Computed values

With transition-state theory on HSE06-D3(BJ)//r²SCAN+rVV10, we obtain for the reaction [C6H6N]* + Mo(PhEt)2 → [C6H6N]Mo(PhEt)* + PhEt (Mo(PhEt)2 = bis(ethylbenzene)molybdenum) at a full inhibitor layer of aniline (bound by aniline + OH* → C6H6N* + H2O; 4.5 per nm²), less one molecule per cell, on amorphous Al2O3 with 7.2 OH/nm² (1.11 nm² slab cell, gas phase at 10 Pa) (remark: not checked against measurements; from a constrained structure, not a true saddle; one patch of a glass that a learned potential made; the constraint may raise the top; the slab has a lower form; with estimated vibrations) an Arrhenius parameter E_a for the rate constant from the adsorbed state at 250 °C of 4.02 eV, a decadic logarithm of the rate coefficient in s⁻¹ for reaction out of the adsorbed state at 250 °C of -26.5 and a log10 γ (γ = reaction probability per collision) at 250 °C of -36.7.
With transition-state theory on rev-vdW-DF2//r²SCAN+rVV10, we obtain for the reaction Ru(tmm)(CO)3 → Ru(tmm)(CO)2* + CO* (Ru(tmm)(CO)3 = tricarbonyl(trimethylenemethane)ruthenium) at a full inhibitor layer of benzotriazole (bound by benzotriazole → C6H4N3* + ½ H2; 4.7 per nm²) on bare Cu(111) (1.48 nm² cell, gas at 10 Pa) (remark: not checked against measurements; a surface atom is drawn up, over an unknown barrier; from a constrained structure, not a true saddle; with estimated vibrations) an Arrhenius parameter E_a for the rate constant from the adsorbed state at 250 °C of 2.88 eV, a decadic logarithm of the rate coefficient in s⁻¹ for reaction out of the adsorbed state at 250 °C of -14.7 and a log10 γ (γ = reaction probability per collision) at 250 °C of -29.9.
Calculations on the reaction Mo(CO)6 → Mo(CO)5* + CO on dehydrated surface of amorphous SiO2 bearing strained, exposed Si centers and 1.4 free OH groups per square nanometer (1.45 nm² slab cell, gas phase at 10 Pa) with transition-state theory on rev-vdW-DF2//r²SCAN+rVV10 (remark: this method missed its lab check on sticking probabilities; one patch of a glass that a learned potential made; the slab has a lower form) yield an Arrhenius parameter E_a for the rate constant from the adsorbed state at 250 °C of 1.29 eV, a decadic logarithm of the rate coefficient in s⁻¹ for reaction out of the adsorbed state at 250 °C of 1.0, a decadic logarithm of the reverse reaction rate constant, k in s⁻¹, at 250 °C of 8.3 and a log10 γ (γ = reaction probability per collision) at 250 °C of -12.3.
Calculations on the reaction C6H11O* + H2O → C6H12O + OH* at a full inhibitor layer of 3-hexyne (bound by hexyne + H* → C6H11*; 2.7 per nm²) on amorphous TiO2 with 4.1 OH/nm² (1.46 nm² slab cell, gas phase at 10 Pa) with transition-state theory on HSE06-D3(BJ)//r²SCAN+rVV10 (remark: r2SCAN+rVV10 missed its lab check on layers' densities and losses; one patch of a glass that a learned potential made) yield an Arrhenius parameter E_a for the rate constant from the adsorbed state at 250 °C of 0.89 eV, a decadic logarithm of the rate coefficient in s⁻¹ for reaction out of the adsorbed state at 250 °C of 3.6, a decadic logarithm of the reverse reaction rate constant, k in s⁻¹, at 250 °C of 10.5, an E_a for desorption of the gaseous product (Arrhenius, 250 °C) of 0.53 eV, a log10 of the first-order rate constant for desorption of the gaseous product in s⁻¹ at 250 °C of 12.7 and a log10 γ (γ = reaction probability per collision) at 250 °C of -6.2.
Calculations on the reaction HfCl4 → HfCl3* + Cl* at a full inhibitor layer of acetic acid (bound by AcOH → C2H3O2* + H*; 3.2 per nm²) on clean (001) surface of C54-type TiSi2 (1.57 nm² slab cell, gas phase at 10 Pa) with transition-state theory on rev-vdW-DF2//r²SCAN+rVV10 (remark: not checked against measurements; from a constrained structure, not a true saddle; the slab has a lower form; with estimated vibrations) yield an Arrhenius parameter E_a for the rate constant from the adsorbed state at 250 °C of 0.56 eV, a decadic logarithm of the rate coefficient in s⁻¹ for reaction out of the adsorbed state at 250 °C of 7.7, a decadic logarithm of the reverse reaction rate constant, k in s⁻¹, at 250 °C of 9.9 and a log10 of the forward rate per site in s⁻¹ at 250 °C, ignoring the reverse reaction of 4.1.
Calculations on the reaction MoO2Cl2 → MoO2Cl2* (between the inhibitors) at a full inhibitor layer of butanethiol (bound by BuSH → C4H9S* + ½ H2; 5.7 per nm²), less one molecule per cell, on Ru(0001) (clean surface) (1.57 nm² slab cell, gas phase at 10 Pa) with transition-state theory on rev-vdW-DF2//r²SCAN+rVV10 (remark: not checked against measurements; from a constrained structure, not a true saddle; the adsorbed precursor is ionized, so this holds only at about one per cell; the top may be a constrained point on the way into the layer; with estimated vibrations) yield an Arrhenius parameter E_a for the rate constant from the adsorbed state at 400 °C of 0.54 eV and a decadic logarithm of the rate coefficient in s⁻¹ for reaction out of the adsorbed state at 400 °C of 8.1.
With transition-state theory on rev-vdW-DF2//r²SCAN+rVV10, we obtain for the reaction SiH3(NiPr2) → SiH2(NiPr2)* + H* (SiH3(NiPr2) = (diisopropylamino)silane) at a full inhibitor layer of butanethiol (bound by BuSH → C4H9S* + ½ H2; 5.9 per nm²) on Mo(110) (clean surface) (1.54 nm² slab cell, gas phase at 10 Pa) (remark: not checked against measurements; from a constrained structure, not a true saddle; the inhibitors move aside, over an unknown barrier; the top may be a constrained point on the way into the layer; with estimated vibrations) an Arrhenius parameter E_a for the rate constant from the adsorbed state at 250 °C of 3.73 eV, a decadic logarithm of the rate coefficient in s⁻¹ for reaction out of the adsorbed state at 250 °C of -23.9 and a log10 γ (γ = reaction probability per collision) at 250 °C of -39.0.
With transition-state theory on HSE06-D3(BJ)//r²SCAN+rVV10, we obtain for the reaction [C6H5S]* + HfCp(NMe2)3 → NMe2* + [C6H5S]Hf(C5H5)(NMe2)2 (HfCp(NMe2)3 = (cyclopentadienyl)tris(dimethylamido)hafnium) at a full inhibitor layer of benzenethiol (bound by PhSH + NH2* → C6H5S* + NH3; 3.4 per nm²) on amorphous Si3N4 with surface densities of 4.3 NH2 and 4.3 NH per nm² (1.16 nm² slab cell, gas phase at 10 Pa) (remark: not checked against measurements; from a constrained structure, not a true saddle; its edge-sharing tetrahedra may be unusually reactive; one patch of a glass that a learned potential made; the slab has a lower form; with estimated vibrations) an Arrhenius parameter E_a for the rate constant from the adsorbed state at 250 °C of 5.81 eV, a decadic logarithm of the rate coefficient in s⁻¹ for reaction out of the adsorbed state at 250 °C of -44.9 and a log10 γ (γ = reaction probability per collision) at 250 °C of -57.6.
Calculations on the reaction Ru(EtCp)* + H2 → RuH* + EtCpH on hydroxylated monoclinic ZrO2(-111), with 4.5 bridging OH per nm², carrying the product of O-H* + Ru(EtCp)2 → O-Ru(EtCp)* + EtCpH (1.33 nm² slab cell, gas phase at 10 Pa) with transition-state theory on optB88-vdW//r²SCAN+rVV10 (remark: not checked against measurements; a lower path may exist; the precursor's own reaction is doubtful) yield an Arrhenius parameter E_a for the rate constant from the adsorbed state at 250 °C of 1.21 eV, a decadic logarithm of the rate coefficient in s⁻¹ for reaction out of the adsorbed state at 250 °C of 1.3, a decadic logarithm of the reverse reaction rate constant, k in s⁻¹, at 250 °C of 2.5 and a log10 of the forward rate per site in s⁻¹ at 250 °C, ignoring the reverse reaction of -8.7.
Calculations on the reaction Hf(NMe2)4 → C8H23HfN4* + H* (by C-H scission; Hf(NMe2)4 = tetrakis(dimethylamido)hafnium) at a full inhibitor layer of (dimethylamino)trimethylsilane (bound by SiMe3(NMe2) → SiC5H14N* + ½ H2; 2.0 per nm²) on Co(0001) (clean surface) (1.47 nm² slab cell, gas phase at 10 Pa) with transition-state theory on rev-vdW-DF2//r²SCAN+rVV10 (remark: not checked against measurements; an unconfirmed saddle; the inhibitors move aside, over an unknown barrier; with estimated vibrations) yield an Arrhenius parameter E_a for the rate constant from the adsorbed state at 250 °C of 0.99 eV, a decadic logarithm of the rate coefficient in s⁻¹ for reaction out of the adsorbed state at 250 °C of 0.3, a decadic logarithm of the reverse reaction rate constant, k in s⁻¹, at 250 °C of 9.1 and a log10 γ (γ = reaction probability per collision) at 250 °C of -12.9.
Calculations on the reaction Mo(cht)(CO)3 → C10H7MoO3* + H* (by C-H scission, on the surface's metal atoms; Mo(cht)(CO)3 = tricarbonyl(cycloheptatriene)molybdenum) at a full inhibitor layer of acetic acid (bound by AcOH → C2H3O2* + ½ H2; 5.6 per nm²), less one molecule per cell, on clean TiN(100) (1.78 nm² slab cell, gas phase at 10 Pa) with transition-state theory on optB88-vdW//r²SCAN+rVV10 (remark: not checked against measurements; with estimated vibrations) yield an Arrhenius parameter E_a for the rate constant from the adsorbed state at 250 °C of 2.43 eV, a decadic logarithm of the rate coefficient in s⁻¹ for reaction out of the adsorbed state at 250 °C of -10.3, a decadic logarithm of the reverse reaction rate constant, k in s⁻¹, at 250 °C of 11.7 and a log10 γ (γ = reaction probability per collision) at 250 °C of -18.3.
Calculations on the reaction Hf(NMe2)4 → C8H23HfN4* + H* (by C-H scission; Hf(NMe2)4 = tetrakis(dimethylamido)hafnium) at a full inhibitor layer of butanal (bound by butanal → C4H7O* + ½ H2; 4.0 per nm²), less one molecule per cell, on W(110) (clean surface) (1.48 nm² slab cell, gas phase at 10 Pa) with transition-state theory on optB88-vdW//r²SCAN+rVV10 (remark: not checked against measurements; with estimated vibrations) yield an Arrhenius parameter E_a for the rate constant from the adsorbed state at 250 °C of 0.72 eV, a decadic logarithm of the rate coefficient in s⁻¹ for reaction out of the adsorbed state at 250 °C of 1.6, a decadic logarithm of the reverse reaction rate constant, k in s⁻¹, at 250 °C of 4.4 and a log10 γ (γ = reaction probability per collision) at 250 °C of -6.1.
Calculations on the reaction O-H* + HfCl4 → O-HfCl3* + HCl at a full inhibitor layer of aniline (bound by aniline + OH* → C6H6N* + H2O; 4.2 per nm²), less one molecule per cell, on Cu2O(100) slab with 5.6 bridge-bonded OH per nm² (native Cu oxide model) (1.43 nm² slab cell, gas phase at 10 Pa) with transition-state theory on r²SCAN+rVV10 (remark: not checked against measurements; with estimated vibrations) yield an Arrhenius parameter E_a for the rate constant from the adsorbed state at 250 °C of 0.83 eV, a log10 of the first-order pre-exponential factor for reaction of the adsorbed species in s⁻¹ at 250 °C of 13.1, a decadic logarithm of the rate coefficient in s⁻¹ for reaction out of the adsorbed state at 250 °C of 5.1, a decadic logarithm of the reverse reaction rate constant, k in s⁻¹, at 250 °C of 11.1 and a log10 γ (γ = reaction probability per collision) at 250 °C of 0.0.
Calculations on the reaction Mo(CO)6 → Mo(CO)5* + CO on OH-passivated 4H-SiC(0001) (one Si–OH bond per topmost Si) (0.98 nm² slab cell, gas phase at 10 Pa) with transition-state theory on rev-vdW-DF2//r²SCAN+rVV10 (remark: this method missed its lab check on sticking probabilities; on the hexagonally stacked one of this polytype's two terraces) yield an Arrhenius parameter E_a for the rate constant from the adsorbed state at 250 °C of 1.50 eV, a decadic logarithm of the rate coefficient in s⁻¹ for reaction out of the adsorbed state at 250 °C of -1.2, a decadic logarithm of the reverse reaction rate constant, k in s⁻¹, at 250 °C of 7.3 and a log10 γ (γ = reaction probability per collision) at 250 °C of -15.9.
Calculations on the reaction O-H* + Ru(dmbd)(CO)3 → O-Ru(CO)3(dmbd·H)* (Ru(dmbd)(CO)3 = tricarbonyl(2,3-dimethylbutadiene)ruthenium) on amorphous WO3 with 4.1 OH per nm² (a model of tungsten's native oxide) (1.46 nm² cell, gas at 10 Pa) with transition-state theory on HSE06-D3(BJ)//r²SCAN+rVV10 (remark: r2SCAN+rVV10 missed its lab check on sticking probabilities; a lower path may exist; one patch of a glass that a learned potential made) yield an Arrhenius parameter E_a for the rate constant from the adsorbed state at 250 °C of 0.44 eV, a decadic logarithm of the rate coefficient in s⁻¹ for reaction out of the adsorbed state at 250 °C of 8.6, a decadic logarithm of the reverse reaction rate constant, k in s⁻¹, at 250 °C of 8.3 and a log10 of the forward rate per site in s⁻¹ at 250 °C, ignoring the reverse reaction of 0.1.
With transition-state theory on ωB97M-V//r²SCAN+rVV10, we obtain for the reaction [C4H9O3P]H* + MoO2Cl2 → [C4H9O3P]MoO2Cl* + HCl at a full inhibitor layer of butylphosphonic acid (bound by BuPO3H2 + OH* → PC4H10O3* + H2O; 3.4 per nm²) on amorphous MoO3 with 4.1 OH per nm² (a model of molybdenum's native oxide) (1.46 nm² cell, gas at 10 Pa) (remark: not checked against measurements; from a constrained structure, not a true saddle; one patch of a glass that a learned potential made; with estimated vibrations) an Arrhenius parameter E_a for the rate constant from the adsorbed state at 400 °C of 0.54 eV, a decadic logarithm of the rate coefficient in s⁻¹ for reaction out of the adsorbed state at 400 °C of 9.1 and a log10 γ (γ = reaction probability per collision) at 400 °C of -3.7.